1. ordered Ga0.2Al0.8Sb (Imm2, no. 44): r2SCAN + spin-orbit coupling (remark: The undoped crystal's own electrons and holes change the coefficient by 10 μV/K or more up to 10¹⁸ per cm³ at 900 K, and the second set's often at heavier doping and lower temperature too. Those values hang on the gap, and on giving electrons and holes the same relaxation time. r2SCAN usually makes a gap too narrow. HSE06 gives these bands a gap of 1.38 eV) intrinsic thermopower at 600 K -180 uV/K, intrinsic thermopower at 900 K -121 uV/K